Simulation summary

Formula, Case, Method, Remark, "Formation energy at the most stable site (charge -1, as a hydroxyl beside two trapped electrons) [eV]"
interstitial hydrogen in amorphous indium tungsten zinc oxide (In:W:Zn = 3:1:2), "155-atom supercell, sample 2, E_F at the CBM, referenced to ½H2", HISS, a learned potential made the glass; not checked against measurements; includes a lasting rearrangement of the glass, -1.57